Simulation summary

Co₃AgAl₄ intermetallic (space group P4/mmm, No. 123) by DFT-r2SCAN -> density of states within about 0.2 eV of the Fermi level 0.453 states/eV per atom